Crystal & Space group & Case & Functional & Remark & Electron work function [eV] \\
\hline
Ca2Ni2Ge & - & (100) film, about 9 Å thick (on the ordered crystal's own axes), with Ba for the outermost Ca & r2SCAN & - & 1.96 \\
Y$_{8}$Zn$_{2}$In(010) surface & C2/m, No. 12 & d$_{slab}$ = 7.7 Å & HSE06 & - & 3.18 \\
CaLa$_{2}$Ru(100) surface & C2/m, No. 12 & d$_{slab}$ = 18.8 Å & HSE12 & - & 2.67 \\
RhAg$_{3}$Zn$_{4}$(110) surface & P4/mmm, No. 123 & d$_{slab}$ = 8.6 Å & r2SCAN & - & 4.64 \\
MoPt$_{3}$Pd$_{3}$(0001) surface & P6$_{3}$/m, No. 176 & d$_{slab}$ = 4.5 Å & vdW-DF3-opt2 & - & 5.55 \\
Y$_{6}$C$_{2}$NTe$_{3}$(010) surface & C2/m, No. 12 & d$_{slab}$ = 16.9 Å & SOGGA & - & 3.25 \\
LaPtGa2 & - & (001) film, about 9 Å thick (on the ordered crystal's own axes), with Sn for the outermost Ga & HSE06 & - & 4.34 \\
La$_{2}$Ni$_{2}$Ga(100) surface & P4/mbm, No. 127 & d$_{slab}$ = 3.6 Å & HSE06 & doubtful & 2.41 \\
Ni$_{2}$GaP(001) surface & P2$_{1}$/c, No. 14 & d$_{slab}$ = 7.8 Å & r2SCAN+rVV10 & - & 4.76 \\
FeRh$_{2}$In(110) surface & Fm$\bar{3}$m, No. 225 & d$_{slab}$ = 8.7 Å & r2SCAN+rVV10 & - & 4.63 \\
Sc$_{2}$SnN(11$\bar{2}$0) surface & P6$_{3}$/mmc, No. 194 & d$_{slab}$ = 6.5 Å & r2SCAN+SOC & - & 3.22 \\
TiNb2V & F-43m & (110) surface, 9.0 Å film & AM05 & doubtful & 3.89 \\
La$_{2}$GaAl$_{5}$(010) surface & Amm2, No. 38 & d$_{slab}$ = 9.9 Å & r2SCAN & - & 3.45 \\
ZrNi$_{2}$Si & - & thin film exposing the (10$\bar{1}$0) face, ca. 10 Å thick, in the ordered crystal's own setting & HSE06 & - & 3.49 \\
Fe$_{2}$ZrSi$_{2}$(100) surface & I4/mmm, No. 139 & d$_{slab}$ = 5.7 Å & PBEsol & - & 4.70 \\
LaCuCoP$_{2}$(100) surface & I$\bar{4}$m2, No. 119 & d$_{slab}$ = 7.9 Å & HSEsol & - & 3.93 \\